With PBE, we obtain for Pd₃P(010) (space group Pnma, #62) (thickness t = 7.4 Å) (remark: doubtful: it includes the strain energy of another functional's geometry) a γ_surf of 1.15 J m⁻². With PBEsol, we obtain for zinc blende gallium nitride(110) (thickness t = 11.1 Å) a γ_surf of 1.95 J m⁻². With SevenNet-0 (machine-learned potential), we obtain for Hf₂Zr₄C₃N₃(100) (space group C2/m, #12) (thickness t = 4.9 Å) a γ_surf of 2.91 J m⁻². With PBEsol, we obtain for YLiSi(101̄0) (space group P6̄2m, #189) (thickness t = 18.0 Å) a γ_surf of 1.47 J m⁻². With PET-OMat-S (machine-learned potential), we obtain for ordered AgI₀.₅Br₀.₅(100) (space group P4/nmm, #129) (thickness t = 4.3 Å) a γ_surf of 0.00 J m⁻². With SCAN, we obtain for B1 rubidium bromide(001) (thickness t = 6.8 Å) (remark: doubtful: it includes the strain energy of another functional's geometry) a γ_surf of 0.12 J m⁻². Calculations on Mg₂Be₄P₃N(010) (space group Cm, #8) (thickness t = 5.3 Å) with PBEsol yield a γ_surf of 0.84 J m⁻². With PET-OMat-S (machine-learned potential), we obtain for a (110) slab of NaFeF₃ (sodium iron trifluoride) (space group Cmcm, #63) (thickness t = 9.0 Å) a γ_surf of 0.59 J m⁻².